First-principles data

Within r²SCAN, a Zn atom (bonded to 4 O; 2.70 Å from the defect) at an O vacancy holding two H (charge +2; as one H on metal and a hydroxyl; the missing O was bonded to 2 In and 1 Ga; nearest metals Ga at 1.8 Å, In at 2.4 Å, Zn at 2.9 Å, In at 3.0 Å and In at 3.7 Å) in amorphous InGaZnO$_{4}$ cooled from the melt at 270 K/ps (remark: such values missed their lab check; a learned potential made the glass) is found to have a ⁶⁷Zn quadrupole coupling constant (C_Q) of 24.6 MHz and a quadrupole asymmetry parameter η of 0.73.